{"compound": "alpha-Al2O3", "space_group": "R-3c", "system": "Y on Al's site next to interstitial O, in its lowest form at each charge", "method": "HSE06 hybrid DFT", "remark": "not checked against measurements", "relaxation volume in charge state +2 with the Fermi level at the valence band maximum [Å3]": 24.4, "relaxation volume at charge +2, Fermi level at the bottom of the conduction band [Å3]": 40.9}
{"compound": "hafnon (hafnium silicate)", "system": "point defect Zr_i, lowest-energy state along the hop path", "method": "DFT (PBEsol)", "remark": "a rival form or path lies close; not checked against measurements", "relaxation volume in charge state +4 with the Fermi level at the valence band maximum [Å3]": 17.6, "relaxation volume at charge +4, Fermi level at the bottom of the conduction band [Å3]": 32.2}